| crystal | symmetry | theory | formation energy [eV per atom] |
|---|---|---|---|
| Co2NbZr | No. 11 | DFT (r2SCAN) | -0.14 |